Computed values

NiCo6Ag (P4/mmm) by DFT (PBEsol) -> density of states N(E) averaged over approximately EF ± 0.2 eV 1.169 states/eV per atom, DOS spin polarization near EF -74.10 %, largest atomic spin magnetic moment 1.719 Bohr magnetons